First-principles data

crystal	system	functional	remark	stable charge across the gap of 4H-SiC [e]
C dangling bond (backed by three C, a C on a Si site of the top layer) with Sb in place of the C near the interface of SiO2 on the polar faces of 4H-SiC (model 4)	1.1 Å into the 4H-SiC from its (0001) silicon-face interface with SiO$_{2}$ (interface 1)	HSE06 hybrid DFT	one site in one model; shallow levels aren't counted	0.00